Simulation summary

(110)-oriented InAuMnZr surface in P4mm, #99, 7.4 Å thick layer
functional: PBE
specific surface energy: 1.0 J/m^2

(110)-oriented TaTiSi$_4$ surface in F222, #22, 6.2 Å thick layer
functional: r²SCAN
specific surface energy: 2.6 J/m^2

(11-20)-oriented CdSnTe$_2$ surface in R-3m, #166, 8.7 Å thick layer
functional: PBEsol
specific surface energy: 0.3 J/m^2

(11-20)-oriented CrLiSSe surface in R3m, #160, 7.2 Å thick layer
functional: vdW-DF-cx
specific surface energy: 1.1 J/m^2

MgGeO3 in C2/m, (001) surface, 17.8 Å film
functional: rigid-ion Morse (force field)
specific surface energy: 1.1 J/m^2

(010)-oriented PtSeTe surface in Cm, #8, 5.9 Å thick layer
functional: PBEsol
specific surface energy: 0.9 J/m^2

(110)-oriented zinc-blende boron monophosphide surface, 12.8 Å thick layer
functional: PET-MAD-S 1.6 (machine-learned potential)
specific surface energy: 2.1 J/m^2

MgPb4SnS6 in P2/m, (110) surface, 3.6 Å film
functional: PBEsol
remark: doubtful: it includes the strain energy of another functional's geometry
specific surface energy: 0.5 J/m^2

(010)-oriented GaSc$_2$N$_3$ surface in Immm, #71, 8.9 Å thick layer
functional: WC
remark: doubtful: it includes the strain energy of another functional's geometry
specific surface energy: 1.1 J/m^2

PbCdSeTe in R3m, (11-20) surface, 6.5 Å film
functional: PET-MAD-S 1.6 (machine-learned potential)
specific surface energy: 0.2 J/m^2

(110)-oriented zinc-blende gallium bismide surface, 9.0 Å thick layer
functional: PBEsol
specific surface energy: 0.4 J/m^2

(100)-oriented beta-elemental tin surface, 11.9 Å thick layer
functional: LDA
remark: doubtful: it includes the strain energy of another functional's geometry
specific surface energy: 0.6 J/m^2
lab value: Sn (I41/amd): mean surface energy = 0.68 J/m² (solid at melting point)

(010)-oriented PtIrGeSi surface in Pmc2$_1$, #26, 12.2 Å thick layer
functional: PBEsol
specific surface energy: 2.1 J/m^2

(11-20)-oriented NbBSi$_2$ surface in R3m, #160, 4.7 Å thick layer
functional: PET-OMat-S (machine-learned potential)
specific surface energy: 1.2 J/m^2

(100)-oriented NiPtGeSi surface in Pmn2$_1$, #31, 10.7 Å thick layer
functional: PET-OMat-S (machine-learned potential)
specific surface energy: 1.3 J/m^2

(11-20)-oriented AlTlPAs surface in P3m1, #156, 10.3 Å thick layer
functional: PBEsol
specific surface energy: 0.4 J/m^2